DFT results

## bixbyite In2O3 (Ia-3), Ga on In's site next to a vacancy of In, on the In site with 6 O neighbours at a mean 2.18 Å and the In site with 6 O neighbours at a mean 2.19 Å, net spin 1 μB at charge -2 and 0 μB at charge -3, in a metastable form at charge -2
DFT (r2SCAN) results
remark: one charge is never the lowest (negative U); this method missed its lab check
transition level ε(3-/2-) measured from the VBM: 1.08 eV
transition level ε(3-/2-) measured down from the CBM: 0.59 eV

## OsAl (Pm-3m), free-standing 0.81 nm diameter [111] nanowire, 20 atoms per repeat, as Al10Os10
PBEsol on rescaled r2SCAN geometries results
remark: this method missed its lab check on elements' work functions; partly reconstructed from the ideal cut
work function Φ: 4.85 eV